| compound | space group | theory | remark | result |
|---|---|---|---|---|
| AgY2Zn16 | #160 | DFT-r2SCAN | - | intensity reflection coefficient at 450 nm 64 %; intensity reflection coefficient at 550 nm 57 %; intensity reflection coefficient at 633 nm 55 %; intensity reflection coefficient at 650 nm 56 % |
| Ge4Pd4Sc2Zr | #71 | DFT-r2SCAN | metallic, and in good metals electrons carry most of the heat | B/G 2.17; longitudinal wave velocity 5.36 km s⁻¹; S-wave velocity VS 2.87 km s⁻¹; average speed of sound 3.20 km s⁻¹; Debye characteristic temperature 371 K; glass limit of κ_lat 0.93 W/(m·K) |
| PdPt2Zr | #123 | DFT-r2SCAN | - | Pd–Pt nearest-neighbor distance 2.83 Å; Zr–Pt nearest-neighbor distance 2.83 Å |
| BaTi2F11 | Ima2 | DFT-r2SCAN | - | net spin moment 0.1 Bohr magnetons per atom |
| FeNi12Rh5 | #65 | DFT-r2SCAN | - | minimum Ni–Ni interatomic distance 2.46 Å; Fe–Rh nearest-neighbor distance 2.51 Å; Ni–Rh nearest-neighbor distance 2.53 Å |
| Br6CeSc2 | #12 | DFT-HSE06 | - | calculated Eg 0.6 eV |
| Ba2MgZnSb4 | I-4m2 | r²SCAN+rVV10 | - | Sb 5p orbital occupancy per atom 4.3; DOS-weighted average of E − EF over occupied Sb 5p states -2.25 eV |
| FeCu4Zn5 | P4/mmm | DFT-r2SCAN | - | EFG Vzz (Fe) 5.13 ×10²¹ V/m²; quadrupole asymmetry parameter for iron 0.00 |
| CrSi3V4 | #140 | DFT-r2SCAN | - | V 3d orbital occupancy per atom 4.1; DOS-weighted average of E − EF over occupied V 3d states -1.92 eV; Cr 3d orbital occupancy per atom 5.2; DOS-weighted average of E − EF over occupied Cr 3d states -2.36 eV; Si 3p orbital occupancy per atom 3.0; DOS-weighted average of E − EF over occupied Si 3p states -3.89 eV |
| B4Fe3O12Tb | #152 | r²SCAN+U | - | O 2p orbital occupancy per atom 5.0; occupied O 2p band center relative to the valence band maximum -3.15 eV |
| CaF8Li2Ru | #65 | r²SCAN shifted to the HSE06 gap | - | direct optical absorption onset E_onset at 1 μm⁻¹ 4.11 eV; calculated E_onset − Eg 1.12 eV; direct optical absorption onset E_onset at 10 μm⁻¹ 5.65 eV; α at 589 nm (direct transitions only) 0.00 per μm; ideal PCE at 0.5 μm absorber thickness (direct transitions only) 0.1 % |
| Na6SnI8 | Fm-3m | r²SCAN + spin-orbit coupling | - | spin splitting of the valence band 0.00 meV; α (VB spin splitting) 0.00 eV Å; CB spin splitting 0.00 meV; conduction band spin splitting parameter αc 0.00 eV Å |
| As2BaO7Zn | #14 | DFT-r2SCAN | - | Zn quadrupolar coupling magnitude 17.6 MHz; highest Zn NQR frequency 5.10 MHz |
| Hf4Pd2In5 | P2/m | DFT-r2SCAN | - | In 5p orbital occupancy per atom 2.2; DOS-weighted average of E − EF over occupied In 5p states -3.17 eV |
| Al9Co3Sc2 | #63 | DFT-r2SCAN | - | formation energy -0.5 eV atom⁻¹ |
| LaMgFe2O6 | P1 | r²SCAN+U | - | La 5d orbital occupancy per atom 1.2; occupied La 5d band center relative to the valence band maximum -3.31 eV; La 4f orbital occupancy per atom 0.2; occupied La 4f band center relative to the valence band maximum -2.32 eV; Fe 3d orbital occupancy per atom 5.6; occupied Fe 3d band center relative to the valence band maximum -5.84 eV |